Calculated properties

DD-PBE0 on HSE06 geometries predicts that a Hf substitutional on Al (Hf_Al) in wurtzite AlN (charge -1, spin 1, about Cs symmetry, nucleus: Al with 4 N at 1.87 to 1.90 Å, 3.07 Å from the atom with the most spin) (remark: the ground state is unsure) has an aluminum-27 nuclear quadrupole coupling eQV_zz/h of -1.36 MHz and a Voronoi spin population of the atom of 0.015 electrons.